Simulation summary

With DFT (r2SCAN), we obtain for an O atom (neighbours Ga at 1.80 Å (which has 4 O), Zn at 1.94 Å (4 O), In at 2.22 Å (6 O); 2.55 Å from the defect) at an O vacancy holding two H (charge +1; as two H on metals; the missing O was bonded to 2 In, 1 Ga and 1 Zn; nearest metals Ga at 1.7 Å, Zn at 2.0 Å, In at 2.6 Å, In at 2.9 Å and Ga at 3.1 Å) in reduced-density amorphous InGaZnO4 (ρ = 5.53 g cm⁻³) (remark: a learned potential made the glass; the structure isn't a minimum in HSE06; this form is never the stable one in HSE06) an A_iso(¹⁷O) of -20.0 MHz, a smallest-magnitude principal value of the ¹⁷O hyperfine tensor of -11.8 MHz, an oxygen-17 principal hyperfine parameter A of intermediate magnitude of -12.0 MHz and a largest-magnitude principal value of the ¹⁷O hyperfine tensor of -36.2 MHz.